Calculated properties

We ran DFT-PBE on cubic HfO<sub>2</sub> and found that its electron effective mass is 0.85 m_0.
We ran rev-vdW-DF2 on Pb<sub>4</sub>C<sub>3</sub>Ge (R3m) and found that its ΔH<sub>f</sub> is 1.25 eV/atom.
We ran optB88-vdW on Ta<sub>3</sub>CN<sub>2</sub> (C2/m) (-1% uniaxial strain parallel to [100]) and found that its electronic density of states near the Fermi level (within about 0.4 eV) is 0.363 states/eV per atom.
We ran DFT (LDA) on hexagonal NiSe (P6<sub>3</sub>/mmc) and found that its electronic density of states near the Fermi level (within about 0.2 eV) is 0.629 states/eV per atom and its Fermi velocity averaged over the Fermi surface is 4.412 10⁵ m/s.
We ran DFT (LDA) on TiSnSe<sub>4</sub> (P-3m1) and found that its electronic density of states near the Fermi level (within about 0.2 eV) is 0.227 states/eV per atom, its Hill-averaged shear modulus G<sub>H</sub> is 22.37 GPa, its isotropic Young's modulus in the Voigt–Reuss–Hill (VRH) scheme is 56.78 GPa, its elastic tensor component C<sub>11</sub> is 123.9 GPa, its elastic tensor component C<sub>12</sub> is 32.23 GPa and its elastic tensor component C<sub>13</sub> is 18.73 GPa.
When a 2D sheet of WPI (+3% equibiaxial in-plane strain) is calculated with DFT-PBE (remark: doubtful), the work function Φ is 3.34 eV.
When GaAl<sub>3</sub>PSb<sub>3</sub> (Cm) is calculated with HSE06@PBE, the calculated smallest direct gap is 1.025 eV.
When InGa<sub>3</sub>As<sub>4</sub> (Cc) is calculated with DFT-HSE06 (remark: doubtful: it includes the strain energy of another functional's geometry), the energy relative to the Cm ordering with 42% unlike pairs is -2.787 meV/atom.